Relaxed structures from a DFT study of a Si dangling bond (backed by three O) near the interface of SiO2 on Si(110)

They can include metastable forms and reference structures, such as a clean host or a free molecule. Learned potentials proposed many of the starting structures, and made any amorphous part.

A reaction's end (H7O74Si152, net moment 1 μB), relaxed in r2SCAN:
233
Lattice="10.8886 0 0 0 11.5491 0 -0.1241 0.8352 31.0585" pbc="T T T"
Si 1.535 4.097 0.525
Si 1.507 0.318 0.611
Si 7.936 2.161 0.631
Si 7.965 6.094 0.637
Si 2.879 6.043 0.685
Si 1.449 7.899 0.671
Si 2.733 9.87 0.701
Si 6.638 0.21 0.828
Si 2.918 2.196 0.764
Si 6.681 4.139 0.845
Si 8.085 9.93 0.793
Si 6.688 8.047 0.852
Si 9.508 2.202 2.436
Si 0.037 4.114 2.425
Si 9.525 6.043 2.447
Si 0.019 0.295 2.49
Si 0.005 7.958 2.55
Si 9.546 9.908 2.617
Si 4.08 6.046 2.703
Si 3.997 9.888 2.691
Si 5.355 0.249 2.759
Si 4.06 2.21 2.787
Si 5.412 4.121 2.78
Si 5.391 7.998 2.776
Si 8.191 2.193 4.448
Si 1.298 0.283 4.502
Si 1.292 4.128 4.466
Si 8.196 6.041 4.454
Si 1.302 7.965 4.531
Si 6.821 0.271 4.573
Si 2.644 2.204 4.615
Si 6.841 4.123 4.598
Si 2.661 6.042 4.558
Si 6.833 7.972 4.599
Si 2.642 9.896 4.579
Si 8.188 9.898 4.553
Si 9.502 2.196 6.416
Si 10.856 4.123 6.419
Si 9.5 6.051 6.425
Si 5.429 0.273 6.476
Si 10.861 0.272 6.452
Si 4.06 2.203 6.492
Si 5.437 4.12 6.489
Si 4.06 6.043 6.462
Si 5.43 7.967 6.491
Si 10.86 7.965 6.471
Si 4.058 9.898 6.47
Si 9.509 9.898 6.489
Si 1.345 0.273 8.376
Si 6.774 0.273 8.402
Si 2.705 2.197 8.407
Si 8.14 2.194 8.351
Si 1.337 4.123 8.351
Si 6.778 4.122 8.411
Si 2.708 6.042 8.387
Si 8.136 6.047 8.357
Si 1.346 7.97 8.39
Si 6.771 7.972 8.422
Si 2.71 9.893 8.404
Si 8.136 9.892 8.401
Si 4.055 2.196 10.331
Si 9.503 2.194 10.274
Si -0.027 4.122 10.276
Si 5.419 4.119 10.332
Si 4.058 6.047 10.318
Si 9.501 6.052 10.278
Si -0.015 7.968 10.318
Si 4.056 9.894 10.342
Si 9.508 9.892 10.314
Si -0.021 11.815 10.301
Si 5.418 11.816 10.325
Si 5.421 7.97 10.352
Si 2.679 2.191 12.238
Si 8.141 2.189 12.198
Si 1.328 4.128 12.207
Si 6.785 4.123 12.245
Si 2.697 6.047 12.234
Si 8.145 6.049 12.206
Si 8.158 9.89 12.241
Si 1.327 11.811 12.238
Si 6.786 11.807 12.235
Si 1.333 7.972 12.262
Si 6.783 7.98 12.281
Si 2.698 9.893 12.274
Si 4.067 2.178 14.133
Si 9.518 2.187 14.1
Si -0.028 4.118 14.128
Si 4.079 6.063 14.143
Si 9.497 6.056 14.125
Si 5.416 11.814 14.149
Si 5.41 4.107 14.161
Si -0.021 7.97 14.199
Si 5.415 7.987 14.216
Si 4.034 9.898 14.228
Si 9.495 9.885 14.181
Si -0.025 11.808 14.169
Si 8.205 2.191 16.027
Si 1.455 4.101 15.959
Si 8.067 6.046 15.988
Si 2.713 6.059 16.041
Si 2.768 2.159 16.075
Si 6.78 4.087 16.068
Si 8.073 9.896 16.064
Si 1.322 11.843 16.108
Si 6.778 11.847 16.058
Si 1.296 7.962 16.169
Si 6.697 7.98 16.202
Si 2.669 9.892 16.183
Si 9.495 5.934 17.807
Si 9.625 2.32 17.928
Si 0.163 4.183 17.855
Si 4.114 2.174 18.022
Si 5.451 4.102 18.03
Si 4.023 5.974 17.985
Si 10.677 7.952 18.018
Si 9.413 9.955 17.969
Si -0.054 11.812 18.04
Si 5.457 11.792 18.005
Si 5.278 7.93 18.176
Si 3.991 9.97 18.171
O 8.572 2.757 19.121
O 8.572 5.512 19.113
H 3.205 2.176 19.207
O 0.986 4.322 19.289
O 3.082 5.923 19.331
O 6.441 11.714 19.317
O 6.362 4.128 19.411
O 8.543 10.1 19.364
O 0.855 11.59 19.392
O 6.084 7.663 19.602
O 3.129 10.287 19.551
Si 7.952 4.136 19.716
Si 1.89 5.301 20.223
Si 0.278 7.903 20.308
Si 7.436 10.863 20.267
Si 1.761 10.651 20.36
O 1.022 6.537 20.798
O 1.067 9.247 20.753
H 9.839 7.936 20.945
Si 6.103 8.193 21.131
O 6.653 9.713 21.087
O 8.329 4.124 21.257
O 8.085 11.92 21.294
O 2.479 4.453 21.448
O 1.933 11.461 21.73
O 4.618 8.232 21.79
O 6.976 7.212 22.096
O 4.94 3.961 22.342
O 3.111 2.061 22.415
Si 3.352 3.658 22.53
Si 8.732 4.621 22.723
Si 7.702 0.842 22.806
O 6.608 2.022 22.801
O 9.188 6.183 22.787
Si 2.042 0.969 22.948
O 9.965 3.757 23.269
Si 8.095 7.276 23.289
O 0.687 1.737 23.369
Si 6.08 3.427 23.385
Si 4.444 8.348 23.402
O 8.419 8.859 23.47
O 7.053 11.134 23.528
O 9.037 1.298 23.557
O 7.357 4.408 23.566
O 3.198 9.288 23.767
Si 10.204 2.315 23.968
O 2.924 4.061 24.048
O 4.119 6.868 24.002
O 5.821 8.927 24.034
Si 7.232 9.716 24.226
O 2.523 11.739 24.277
H 4.697 12.094 24.6
H 0.351 9.06 24.692
O 0.742 9.935 24.658
O 5.346 3.357 24.83
O 7.828 6.829 24.845
Si 2.328 10.211 24.778
H 5.245 0.759 25.071
Si 3.885 3.817 25.343
Si 3.601 6.709 25.533
O 10.155 2.54 25.578
O 1.998 6.995 25.612
O 7.572 9.913 25.783
O 10.294 7.172 25.921
O 9.103 4.889 26.136
O 3.954 5.243 26.114
Si 8.819 6.479 26.079
O 6.672 0.881 26.279
O 3.251 2.685 26.289
O 2.858 10.008 26.302
O 4.37 7.841 26.376
Si 9.492 3.44 26.748
Si 0.818 7.038 26.712
Si 6.763 10.933 26.795
O 5.324 10.245 27.027
Si 4.077 9.274 27.076
O 8.169 2.825 27.441
O 8.145 7.042 27.433
O 1.393 1.294 27.585
O 0.922 5.744 27.648
Si 2.671 2.268 27.721
O 1.029 8.289 27.699
O 10.52 3.577 27.999
O 7.485 10.852 28.256
O 9.88 12.018 28.351
O 2.212 3.613 28.514
O 9.703 9.415 28.509
O 3.765 1.475 28.617
Si 0.835 4.457 28.595
O 3.828 8.87 28.637
Si 7.473 3.364 28.786
O 7.404 4.966 28.756
Si 7.426 6.564 28.788
Si 0.554 12.114 28.751
O 5.947 2.872 28.897
O 5.914 7.142 28.874
Si 0.373 9.173 28.859
O 1.128 10.606 28.943
Si 8.94 10.799 28.878
Si 4.755 7.989 29.629
Si 4.825 2.048 29.686
O 8.327 2.916 30.111
O 0.589 4.88 30.143
O 8.302 7.016 30.096
O 0.68 1.329 30.181
O 0.489 8.493 30.324
O 3.776 6.979 30.445
O 5.54 0.879 30.549
O 8.882 10.881 30.497
H 3.555 10.713 30.622
O 4.019 3.011 30.716
O 5.5 8.994 30.655
H 5.585 5.027 30.784

A reaction's end (H7O74Si152, net moment 1 μB), relaxed in r2SCAN:
233
Lattice="10.8886 0 0 0 11.5491 0 -0.1241 0.8352 31.0585" pbc="T T T"
Si 1.531 4.104 0.539
Si 1.529 0.335 0.629
Si 7.971 6.103 0.636
Si 7.938 2.163 0.662
Si 2.854 6.064 0.684
Si 1.425 7.916 0.666
Si 2.731 9.876 0.709
Si 2.929 2.218 0.779
Si 6.689 4.147 0.85
Si 6.698 8.052 0.843
Si 8.069 9.956 0.808
Si 6.621 0.226 0.863
Si 0.036 4.124 2.437
Si 9.527 6.049 2.448
Si 0.024 0.305 2.496
Si 9.514 2.207 2.454
Si -0.002 7.969 2.554
Si 9.547 9.918 2.618
Si 4.072 6.059 2.695
Si 3.993 9.893 2.699
Si 5.338 0.264 2.783
Si 4.063 2.23 2.801
Si 5.411 4.141 2.782
Si 5.389 8.01 2.763
Si 1.3 0.29 4.51
Si 8.186 2.205 4.46
Si 1.292 4.138 4.477
Si 8.195 6.052 4.456
Si 1.3 7.972 4.534
Si 6.821 0.279 4.584
Si 2.639 2.218 4.622
Si 6.841 4.134 4.601
Si 2.66 6.054 4.558
Si 6.832 7.979 4.591
Si 2.638 9.904 4.586
Si 8.185 9.909 4.555
Si 9.502 2.203 6.424
Si 10.851 4.134 6.426
Si 9.498 6.058 6.429
Si 5.426 0.282 6.484
Si 10.857 0.282 6.456
Si 4.06 2.21 6.496
Si 5.435 4.13 6.491
Si 4.061 6.05 6.461
Si 5.429 7.976 6.487
Si 10.857 7.975 6.474
Si 4.059 9.903 6.473
Si 9.508 9.904 6.49
Si 1.346 0.277 8.378
Si 6.774 0.278 8.408
Si 2.702 2.206 8.409
Si 8.136 2.203 8.356
Si 1.338 4.129 8.355
Si 6.778 4.128 8.413
Si 2.706 6.051 8.386
Si 8.133 6.056 8.361
Si 1.346 7.974 8.391
Si 6.771 7.977 8.419
Si 2.708 9.9 8.406
Si 8.133 9.901 8.401
Si 4.054 2.201 10.333
Si 9.504 2.198 10.275
Si -0.029 4.129 10.278
Si 5.417 4.126 10.332
Si 4.059 6.051 10.314
Si 9.501 6.055 10.28
Si -0.017 7.974 10.318
Si 5.419 7.977 10.349
Si 4.056 9.897 10.343
Si 9.508 9.896 10.312
Si -0.022 11.822 10.302
Si 5.414 11.823 10.329
Si 2.677 2.197 12.239
Si 8.139 2.193 12.198
Si 1.328 4.131 12.208
Si 6.786 4.125 12.244
Si 2.696 6.052 12.23
Si 8.144 6.053 12.209
Si 8.157 9.895 12.239
Si 1.328 11.814 12.239
Si 6.786 11.81 12.237
Si 1.332 7.975 12.261
Si 6.784 7.983 12.276
Si 2.696 9.898 12.273
Si 4.067 2.179 14.133
Si 9.517 2.188 14.098
Si -0.031 4.119 14.129
Si 4.08 6.065 14.134
Si 9.496 6.056 14.131
Si 5.409 4.109 14.158
Si -0.024 7.972 14.198
Si 5.415 7.991 14.211
Si 4.035 9.899 14.225
Si 9.496 9.888 14.177
Si -0.025 11.812 14.169
Si 5.416 11.818 14.153
Si 8.205 2.193 16.027
Si 1.453 4.098 15.96
Si 8.068 6.046 15.998
Si 2.708 6.059 16.026
Si 2.768 2.158 16.075
Si 6.778 4.088 16.067
Si 8.077 9.902 16.062
Si 1.322 11.842 16.111
Si 6.778 11.848 16.066
Si 1.295 7.961 16.165
Si 6.704 7.984 16.194
Si 2.667 9.891 16.18
Si 9.493 5.929 17.822
Si 9.629 2.317 17.927
Si 0.165 4.183 17.859
Si 4.114 2.172 18.023
Si 5.446 4.103 18.023
Si 4.021 5.979 17.962
Si 10.674 7.953 18.016
Si 9.414 9.956 17.968
Si -0.049 11.812 18.048
Si 5.454 11.788 18.012
Si 5.278 7.929 18.154
Si 3.987 9.965 18.166
O 8.568 2.744 19.12
O 8.588 5.498 19.143
H 3.205 2.179 19.209
O 0.993 4.326 19.295
O 3.07 5.959 19.306
O 6.424 11.695 19.339
O 6.359 4.129 19.406
O 8.538 10.091 19.363
O 0.858 11.601 19.409
O 6.078 7.641 19.585
O 3.123 10.269 19.551
Si 7.947 4.12 19.716
Si 1.893 5.328 20.205
Si 0.269 7.912 20.302
Si 7.428 10.837 20.271
Si 1.762 10.648 20.363
O 1.018 6.55 20.798
O 1.05 9.256 20.767
H 9.831 7.936 20.946
Si 6.103 8.157 21.113
O 6.657 9.675 21.092
O 8.296 4.075 21.268
O 8.071 11.878 21.32
O 2.515 4.506 21.435
O 1.961 11.445 21.744
O 4.623 8.204 21.789
O 6.97 7.157 22.071
O 3.098 2.093 22.355
O 4.962 3.958 22.352
Si 3.364 3.68 22.503
Si 8.741 4.558 22.723
Si 7.694 0.791 22.833
O 6.583 1.961 22.823
O 9.189 6.121 22.783
Si 2.095 0.971 22.941
O 9.985 3.693 23.251
Si 8.095 7.225 23.255
O 0.723 1.67 23.436
Si 6.088 3.385 23.385
Si 4.449 8.32 23.396
O 8.423 8.809 23.419
O 9.046 1.25 23.558
O 7.383 4.332 23.599
O 7.044 11.08 23.56
O 3.222 9.28 23.779
Si 10.218 2.259 23.972
O 2.921 4.054 24.028
O 4.085 6.848 23.993
O 5.833 8.863 24.048
Si 7.247 9.65 24.212
O 2.717 11.783 24.249
H 0.373 9.232 24.53
O 0.793 10.093 24.585
Si 2.391 10.274 24.75
O 5.326 3.304 24.828
O 7.811 6.791 24.817
Si 3.869 3.815 25.326
Si 3.563 6.701 25.523
O 10.138 2.505 25.584
O 1.964 6.987 25.619
H 5.862 1.307 25.726
O 6.764 0.997 25.84
O 7.679 9.745 25.762
O 10.261 7.15 25.907
O 9.081 4.854 26.119
O 3.94 5.237 26.099
Si 8.795 6.445 26.057
O 3.273 2.674 26.285
O 2.835 10.037 26.298
O 4.329 7.838 26.364
H 7.142 1.59 26.502
Si 9.496 3.424 26.747
Si 0.777 7.052 26.712
O 5.308 10.269 26.876
Si 4.046 9.279 27.051
Si 6.868 9.907 27.16
O 8.163 2.794 27.449
O 8.117 6.999 27.413
O 1.406 1.316 27.578
Si 2.676 2.293 27.725
O 0.883 5.775 27.672
O 0.963 8.325 27.677
O 10.509 3.585 28
O 7.519 11.033 28.15
O 9.901 12.109 28.37
O 2.21 3.651 28.483
O 9.664 9.504 28.509
O 3.772 1.501 28.617
Si 0.822 4.475 28.604
O 3.865 8.896 28.619
Si 7.49 3.351 28.822
O 7.444 4.944 28.761
Si 7.411 6.545 28.788
Si 0.578 12.151 28.761
O 5.962 2.848 28.876
O 5.871 7.054 28.874
Si 0.334 9.212 28.854
O 1.117 10.631 28.927
Si 8.938 10.912 28.884
Si 4.757 7.974 29.619
Si 4.825 2.063 29.703
O 8.334 2.887 30.134
O 8.285 7.029 30.079
O 0.727 1.364 30.184
O 0.579 4.87 30.153
O 0.451 8.532 30.315
O 3.743 7.007 30.433
O 8.832 10.978 30.49
O 5.534 0.897 30.568
O 5.542 8.98 30.611
H 3.553 10.706 30.627
O 4.019 3.044 30.708
H 5.601 5.029 30.781

A reaction's end (H7O74Si152, net moment 1 μB), relaxed in r2SCAN:
233
Lattice="10.8886 0 0 0 11.5491 0 -0.1241 0.8352 31.0585" pbc="T T T"
Si 1.537 4.125 0.546
Si 1.53 0.34 0.617
Si 7.957 2.184 0.658
Si 2.886 6.077 0.673
Si 8 6.102 0.652
Si 1.454 7.927 0.684
Si 2.753 9.892 0.712
Si 2.924 2.232 0.777
Si 8.094 9.954 0.835
Si 6.657 0.238 0.857
Si 6.704 4.161 0.861
Si 6.727 8.057 0.869
Si 9.539 2.228 2.449
Si 0.06 4.146 2.448
Si 0.046 0.325 2.495
Si 9.551 6.069 2.462
Si 0.024 7.985 2.563
Si 9.575 9.938 2.634
Si 4.09 6.067 2.694
Si 4.02 9.908 2.7
Si 5.368 0.277 2.775
Si 4.073 2.234 2.795
Si 5.421 4.146 2.787
Si 5.409 8.016 2.775
Si 1.322 0.304 4.51
Si 8.203 2.216 4.454
Si 1.315 4.15 4.486
Si 8.207 6.063 4.461
Si 1.324 7.987 4.542
Si 6.839 0.293 4.587
Si 2.659 2.228 4.624
Si 6.858 4.143 4.604
Si 2.677 6.066 4.559
Si 6.85 7.99 4.605
Si 2.659 9.917 4.585
Si 8.198 9.92 4.559
Si 9.515 2.21 6.423
Si -0.024 4.136 6.428
Si 9.512 6.063 6.433
Si -0.019 0.284 6.453
Si 5.437 0.281 6.486
Si 4.073 2.212 6.502
Si 5.446 4.128 6.491
Si 4.073 6.051 6.465
Si -0.019 7.979 6.474
Si 5.438 7.975 6.493
Si 4.071 9.907 6.48
Si 9.52 9.91 6.495
Si 1.352 0.271 8.38
Si 6.784 0.273 8.41
Si 2.705 2.196 8.408
Si 8.141 2.195 8.351
Si 1.346 4.122 8.359
Si 6.788 4.123 8.412
Si 2.709 6.041 8.383
Si 8.137 6.048 8.356
Si 1.355 7.969 8.393
Si 6.78 7.972 8.423
Si 2.711 9.893 8.403
Si 8.138 9.894 8.398
Si 4.055 2.187 10.331
Si 9.504 2.184 10.275
Si -0.032 4.113 10.275
Si 5.415 4.11 10.325
Si 4.06 6.038 10.313
Si 9.501 6.043 10.278
Si -0.019 7.958 10.312
Si 5.415 7.962 10.344
Si 4.056 9.886 10.341
Si 9.508 9.882 10.309
Si -0.026 11.806 10.295
Si 5.413 11.809 10.321
Si 2.672 2.175 12.23
Si 8.134 2.171 12.193
Si 1.323 4.111 12.205
Si 6.781 4.104 12.238
Si 2.689 6.029 12.224
Si 8.136 6.031 12.2
Si 8.147 9.871 12.228
Si 1.323 11.795 12.233
Si 6.782 11.791 12.231
Si 1.328 7.954 12.255
Si 6.777 7.961 12.273
Si 2.689 9.875 12.266
Si 4.057 2.153 14.127
Si 9.508 2.164 14.1
Si -0.04 4.094 14.125
Si 5.398 4.082 14.148
Si 4.069 6.036 14.134
Si 9.486 6.029 14.122
Si 5.407 11.791 14.144
Si -0.036 7.945 14.186
Si 5.401 7.962 14.204
Si 4.026 9.875 14.22
Si 9.486 9.862 14.164
Si -0.037 11.785 14.161
Si 8.193 2.169 16.033
Si 1.44 4.073 15.962
Si 2.701 6.031 16.032
Si 8.06 6.02 15.991
Si 8.063 9.873 16.044
Si 2.752 2.131 16.066
Si 6.768 4.064 16.058
Si 1.306 11.816 16.105
Si 6.769 11.823 16.059
Si 1.29 7.935 16.152
Si 6.691 7.956 16.186
Si 2.654 9.867 16.17
Si 9.487 5.911 17.814
Si 9.615 2.302 17.935
Si 0.157 4.163 17.863
Si 9.405 9.93 17.941
Si 4.099 2.151 18.011
Si 5.439 4.078 18.011
Si 4.015 5.953 17.971
Si 10.672 7.935 18.002
Si -0.068 11.794 18.038
Si 5.436 11.767 17.995
Si 5.268 7.912 18.145
Si 3.97 9.946 18.156
O 8.581 5.493 19.147
H 3.202 2.156 19.209
O 8.587 2.734 19.168
O 0.977 4.313 19.315
O 3.09 5.911 19.34
O 8.512 10.041 19.341
O 6.402 11.679 19.341
O 6.352 4.102 19.404
O 0.832 11.588 19.414
O 6.083 7.654 19.591
O 3.11 10.255 19.555
Si 7.938 4.117 19.709
Si 1.88 5.316 20.213
Si 7.422 10.813 20.231
Si 0.265 7.909 20.285
Si 1.747 10.64 20.352
O 1.018 6.552 20.801
O 1.035 9.254 20.787
H 9.83 7.928 20.942
Si 6.095 8.173 21.105
O 6.666 9.688 21.128
O 8.249 4.116 21.283
O 8.104 11.857 21.276
O 2.468 4.508 21.486
O 1.95 11.454 21.738
O 4.612 8.225 21.781
O 6.947 7.197 22.113
O 3.107 2.099 22.395
O 4.942 4.003 22.384
Si 3.344 3.692 22.529
Si 7.709 0.837 22.738
O 6.612 2.019 22.742
Si 8.722 4.602 22.72
O 9.175 6.163 22.806
Si 2.084 0.97 22.933
O 9.97 3.73 23.245
Si 8.087 7.274 23.272
O 0.712 1.689 23.432
Si 6.093 3.41 23.357
Si 4.429 8.342 23.379
O 8.398 8.876 23.437
O 9.023 1.285 23.543
O 7.374 4.362 23.628
O 6.995 11.205 23.562
O 3.17 9.26 23.762
Si 10.21 2.292 23.946
O 4.14 6.867 24.003
O 5.79 8.964 24.039
O 2.956 4.05 24.078
Si 7.205 9.736 24.147
O 2.682 11.771 24.252
H 0.37 9.201 24.47
O 0.763 10.061 24.634
Si 2.362 10.259 24.746
O 5.365 3.171 24.825
O 7.829 6.864 24.843
Si 3.928 3.789 25.349
Si 3.655 6.697 25.542
O 10.092 2.521 25.566
O 2.05 6.926 25.673
O 7.597 9.994 25.714
H 6.062 1.378 25.788
O 10.314 7.136 25.883
O 9.044 4.88 26.138
O 4.097 5.229 26.081
Si 8.823 6.491 26.071
O 6.751 0.967 26.344
O 3.317 2.678 26.331
O 2.854 10.023 26.28
O 4.408 7.873 26.357
Si 9.474 3.447 26.732
Si 0.818 7.015 26.717
H 7.36 1.732 26.807
Si 6.789 10.847 26.799
O 5.284 10.381 26.874
Si 4.078 9.302 27.044
O 8.092 2.761 27.389
O 8.168 7.074 27.424
O 1.386 1.302 27.556
Si 2.657 2.276 27.744
O 0.832 5.718 27.651
O 1.016 8.275 27.692
O 10.432 3.566 28.022
O 7.511 10.92 28.207
O 9.879 12.037 28.336
O 2.154 3.625 28.484
O 9.691 9.431 28.49
O 3.751 1.484 28.637
Si 0.77 4.449 28.628
O 7.41 4.967 28.626
O 3.933 8.958 28.609
Si 0.565 12.121 28.744
O 5.923 2.848 28.815
Si 7.435 3.388 28.811
Si 7.441 6.573 28.779
O 5.929 7.155 28.838
Si 0.368 9.172 28.857
O 1.124 10.606 28.879
Si 8.966 10.816 28.902
Si 4.798 8.023 29.632
Si 4.81 2.073 29.715
O 8.307 2.936 30.087
O 8.318 6.975 30.081
O 0.702 1.332 30.161
O 0.549 4.868 30.163
O 0.48 8.528 30.323
O 3.773 7.042 30.405
O 5.57 0.923 30.545
O 8.851 10.909 30.489
O 5.579 9.019 30.623
H 3.561 10.726 30.618
O 4.018 3.074 30.692
H 5.651 5.049 30.757

A reaction's end (H7O74Si152, net moment 1 μB), relaxed in HSE06:
233
Lattice="10.8886 0 0 0 11.5491 0 -0.1241 0.8352 31.0585" pbc="T T T"
Si 1.532 4.1 0.554
Si 1.534 0.33 0.661
Si 7.939 2.168 0.687
Si 2.857 6.062 0.698
Si 7.968 6.103 0.652
Si 1.43 7.915 0.689
Si 2.735 9.873 0.743
Si 2.93 2.217 0.803
Si 8.057 9.957 0.824
Si 6.617 0.233 0.882
Si 6.69 4.148 0.874
Si 6.691 8.049 0.862
Si 0.035 4.125 2.448
Si 0.021 0.305 2.516
Si 9.515 2.208 2.475
Si 9.526 6.049 2.462
Si -0.006 7.969 2.568
Si 9.544 9.918 2.628
Si 4.073 6.056 2.71
Si 3.997 9.893 2.727
Si 5.338 0.264 2.803
Si 4.068 2.231 2.82
Si 5.414 4.142 2.804
Si 5.387 8.008 2.782
Si 1.3 0.29 4.523
Si 8.188 2.205 4.474
Si 1.291 4.139 4.485
Si 8.196 6.052 4.467
Si 1.299 7.972 4.544
Si 6.824 0.278 4.598
Si 2.637 2.219 4.633
Si 6.844 4.134 4.617
Si 2.658 6.054 4.568
Si 6.835 7.978 4.603
Si 2.636 9.903 4.604
Si 8.186 9.908 4.564
Si 9.504 2.204 6.432
Si 10.851 4.135 6.432
Si 9.5 6.059 6.435
Si 5.426 0.283 6.491
Si 10.857 0.282 6.464
Si 4.061 2.211 6.501
Si 5.434 4.131 6.499
Si 4.062 6.051 6.465
Si 5.429 7.976 6.494
Si 10.857 7.975 6.48
Si 4.061 9.903 6.483
Si 9.51 9.904 6.496
Si 1.348 0.277 8.38
Si 6.776 0.278 8.41
Si 2.703 2.206 8.41
Si 8.136 2.204 8.358
Si 1.34 4.129 8.355
Si 6.779 4.128 8.415
Si 2.707 6.051 8.387
Si 8.132 6.056 8.361
Si 1.349 7.975 8.392
Si 6.773 7.978 8.422
Si 2.709 9.901 8.411
Si 8.133 9.901 8.402
Si 4.057 2.201 10.329
Si 9.506 2.199 10.272
Si -0.028 4.13 10.274
Si 5.417 4.127 10.329
Si 4.061 6.053 10.312
Si 9.503 6.056 10.275
Si -0.016 7.975 10.314
Si 5.42 7.977 10.348
Si 4.059 9.898 10.342
Si 9.51 9.896 10.308
Si -0.022 11.822 10.298
Si 5.415 11.824 10.327
Si 2.676 2.198 12.229
Si 8.14 2.194 12.19
Si 1.33 4.133 12.199
Si 6.789 4.126 12.234
Si 2.697 6.054 12.222
Si 8.146 6.055 12.199
Si 8.158 9.895 12.231
Si 1.33 11.813 12.23
Si 6.79 11.81 12.23
Si 1.335 7.976 12.252
Si 6.787 7.983 12.271
Si 2.698 9.898 12.267
Si 4.07 2.18 14.114
Si 9.522 2.188 14.083
Si -0.029 4.121 14.116
Si 5.408 4.111 14.141
Si 4.083 6.068 14.123
Si 9.5 6.058 14.115
Si 5.417 11.818 14.14
Si -0.022 7.974 14.184
Si 5.418 7.993 14.201
Si 4.037 9.9 14.214
Si 9.498 9.888 14.166
Si -0.024 11.812 14.155
Si 1.461 4.099 15.938
Si 8.209 2.194 16.007
Si 6.787 4.088 16.038
Si 8.067 6.049 15.974
Si 2.711 6.062 16.012
Si 8.075 9.902 16.046
Si 6.782 11.85 16.047
Si 2.773 2.159 16.053
Si 1.295 7.962 16.149
Si 1.328 11.843 16.089
Si 6.702 7.985 16.185
Si 2.666 9.892 16.162
Si 0.171 4.188 17.833
Si 9.495 5.928 17.791
Si 9.638 2.321 17.899
Si 4.03 5.971 17.944
Si 9.414 9.965 17.95
Si 4.125 2.173 17.992
Si 5.46 4.099 17.99
Si 10.665 7.956 17.991
Si -0.044 11.817 18.02
Si 5.457 11.786 17.992
Si 5.271 7.93 18.146
Si 3.983 9.971 18.147
O 8.589 2.744 19.099
O 8.593 5.492 19.108
H 3.22 2.188 19.178
O 0.992 4.332 19.269
O 3.092 5.921 19.291
O 8.546 10.114 19.345
O 6.419 11.685 19.32
O 6.374 4.117 19.368
O 0.859 11.61 19.381
O 3.122 10.291 19.529
O 6.059 7.649 19.581
Si 7.958 4.117 19.686
Si 1.898 5.321 20.182
Si 0.277 7.914 20.273
Si 1.758 10.659 20.338
Si 7.427 10.84 20.254
O 1.055 9.26 20.722
O 1.039 6.56 20.757
H 9.849 7.931 20.933
Si 6.104 8.162 21.108
O 6.669 9.672 21.072
O 8.302 4.081 21.238
O 8.053 11.882 21.312
O 2.49 4.502 21.427
O 1.93 11.445 21.727
O 4.631 8.217 21.793
O 6.969 7.166 22.068
O 3.053 2.089 22.338
O 4.932 3.932 22.333
Si 3.334 3.669 22.491
Si 8.718 4.555 22.701
Si 7.678 0.784 22.825
O 6.568 1.953 22.818
O 9.173 6.114 22.771
Si 2.058 0.965 22.929
O 9.947 3.684 23.249
Si 8.089 7.221 23.256
O 0.689 1.663 23.429
Si 6.063 3.377 23.363
Si 4.453 8.327 23.397
O 8.423 8.802 23.42
O 9.023 1.241 23.559
O 7.348 4.338 23.555
O 7.035 11.07 23.551
O 3.241 9.301 23.777
Si 10.189 2.255 23.972
O 2.906 4.044 24.017
O 4.065 6.864 23.992
O 5.842 8.849 24.052
Si 7.25 9.646 24.209
O 2.687 11.786 24.235
H 0.406 9.197 24.533
O 0.806 10.063 24.599
O 5.309 3.299 24.808
O 7.824 6.786 24.818
Si 2.399 10.277 24.751
Si 3.856 3.813 25.311
Si 3.553 6.704 25.521
O 10.115 2.506 25.582
O 1.956 6.982 25.635
H 5.869 1.358 25.751
O 7.685 9.751 25.754
O 6.755 1.012 25.859
O 10.259 7.136 25.936
O 9.065 4.848 26.129
O 3.936 5.236 26.076
Si 8.791 6.438 26.069
O 3.263 2.682 26.284
O 2.862 10.047 26.294
O 4.32 7.832 26.367
H 7.163 1.585 26.516
Si 0.777 7.053 26.734
Si 9.494 3.425 26.755
O 5.328 10.252 26.888
Si 4.059 9.275 27.054
Si 6.888 9.902 27.159
O 8.106 6.989 27.422
O 8.173 2.797 27.48
O 1.421 1.315 27.61
Si 2.685 2.302 27.73
O 0.892 5.791 27.706
O 0.964 8.331 27.689
O 10.523 3.597 27.99
O 7.545 11.026 28.141
O 9.919 12.101 28.405
O 2.216 3.659 28.482
O 9.679 9.503 28.54
O 3.794 1.526 28.616
Si 0.83 4.478 28.614
O 3.88 8.894 28.621
O 7.449 4.947 28.786
Si 7.41 6.545 28.805
Si 0.595 12.145 28.79
O 5.977 2.859 28.916
Si 7.502 3.357 28.852
O 5.872 7.052 28.892
Si 0.348 9.213 28.874
O 1.133 10.627 28.949
Si 8.947 10.907 28.901
Si 4.758 7.973 29.631
Si 4.828 2.076 29.723
O 8.277 7.029 30.097
O 0.744 1.349 30.214
O 8.343 2.903 30.165
O 0.591 4.854 30.166
O 0.471 8.534 30.332
O 3.739 7.016 30.446
O 8.806 10.972 30.501
O 5.526 0.91 30.593
O 5.54 8.972 30.629
O 4.008 3.044 30.724
H 3.557 10.705 30.664
H 5.599 5.026 30.809
